{"formula": "hexagonal gallium mononitride", "case": "Ga–Al defect pair (Ga_i–Al_Ga)", "xc": "HSE", "remark": "Al_Ga–Ga_i(+3) has rearranged away from the named sites; shallow levels aren't counted", "highest stable charge state [e]": 3}
{"formula": "monoclinic hafnium(IV) oxide", "sg": "#14", "case": "Y–Ca defect pair (Y_Hf–Ca_Hf)", "xc": "HSE", "remark": "the host may rearrange around Ca_Hf–Y_Hf(0); shallow levels aren't counted", "highest stable charge state [e]": 0}
{"formula": "alpha-aluminum(III) oxide", "case": "native O interstitial (O_i)", "xc": "HSE", "remark": "the host may rearrange around O_i(+2); shallow levels aren't counted", "highest stable charge state [e]": 2}
{"formula": "monoclinic zirconium(IV) oxide", "sg": "#14", "case": "Y–La defect pair (Y_Zr–La_Zr)", "xc": "HSE", "remark": "the host may rearrange around La_Zr–Y_Zr(+2); shallow levels aren't counted", "highest stable charge state [e]": 2}
{"formula": "cassiterite (tin(IV) oxide)", "case": "Sb–Nb defect pair (Sb_Sn–Nb_Sn)", "xc": "HSE", "remark": "shallow levels aren't counted", "highest stable charge state [e]": 2, "lowest stable charge state [e]": 1}
{"formula": "α-quartz silicon(IV) oxide", "sg": "#154", "case": "vacancy–P defect pair (V_O–P_Si)", "xc": "HSE", "remark": "P_Si–v_O(+3) may not be converged; shallow levels aren't counted", "highest stable charge state [e]": 3}
{"formula": "zinc-blende gallium monoarsenide", "sg": "#216", "case": "vacancy–In defect pair (V_As–In_Ga)", "xc": "HSE", "remark": "shallow levels aren't counted", "highest stable charge state [e]": 1, "lowest stable charge state [e]": -2}
{"formula": "diamond cubic elemental silicon", "case": "P–As defect pair (P_Si–As_Si)", "xc": "HSE", "remark": "shallow levels aren't counted", "highest stable charge state [e]": 2, "lowest stable charge state [e]": 0}